Calculated properties

With r²SCAN, we obtain for Ru occupying an Al site at the coincidence-site-lattice Σ9 (221)[11̄0] symmetric tilt boundary in CsCl-type NiAl (lowest-energy site, one solute atom per 0.74 nm²) a smallest Ru-Al spacing around the Ru solute of 2.51 Å, a smallest Ru-Ni spacing around the Ru solute of 2.56 Å, a Bader charge of the ruthenium solute of -1.71 e, a Hirshfeld magnetic moment on the Ru solute atom of 0.00 μB and a Voronoi cell volume of the Ru solute of 13.2 Å³.